{"compound": "ZrSe2 under ZrSSe (S-Zr-Se from the bottom), AbC BaC-stacked bilayer", "system": "atomic planes listed from the bottom, A/B/C for anions, layers strained to share one in-plane unit cell", "method": "r2SCAN+rVV10", "remark": "not checked against measurements", "stacking energy ΔE_stack relative to the AbC AcB registry [meV per unit cell]": -0.18, "interlayer gap Δz between the interfacial atomic planes [Å]": 3.124, "electrostatic potential difference (vacuum above minus vacuum below) [mV]": -109.0, "ω_shear (rigid layers) [cm^-1]": 13.7, "rigid-layer LBM frequency [cm^-1]": 32.6, "2D electron density lost by the bottom layer to the top layer [×10¹² cm⁻²]": 0.95}
{"compound": "SnS2-supported ZrSSe layer (Se-Zr-S bottom to top) in the registry halfway between AbC AcB and AbC BaC", "system": "atomic planes listed from the bottom, A/B/C for anions, layers strained to share one in-plane unit cell", "method": "r2SCAN+rVV10", "remark": "not checked against measurements", "stacking energy ΔE_stack relative to the AbC AcB registry [meV per unit cell]": 9.75, "interlayer gap Δz between the interfacial atomic planes [Å]": 3.217, "electrostatic potential difference (vacuum above minus vacuum below) [mV]": 31.8}
{"compound": "PtSSe monolayer (Se-Pt-S from the bottom) on ZrS2, the upper layer displaced by 1/6 of the long diagonal of the cell relative to AbC CbA stacking", "system": "commensurate cell strained to a common lattice, A/B/C lettering from the lowest plane up, upper case for anions, AbC AcB at a shift of 1/3", "method": "r2SCAN+rVV10", "remark": "not checked against measurements", "stacking energy ΔE_stack relative to the AbC AcB registry [meV per unit cell]": 48.09, "interlayer gap Δz between the interfacial atomic planes [Å]": 3.414, "electrostatic potential difference (vacuum above minus vacuum below) [mV]": -586.4}
{"compound": "a bilayer of ZrSSe (Se-Zr-S from the bottom) on ZrS2 midway between AbC AcB and AbC BaC stacking", "system": "sites lettered from the bottom, anions in capitals, strained to a common lattice", "method": "rev-vdW-DF2", "remark": "not checked against measurements; sensitive to the choice of valence shells", "stacking energy ΔE_stack relative to the AbC AcB registry [meV per unit cell]": 13.99, "interlayer gap Δz between the interfacial atomic planes [Å]": 3.117}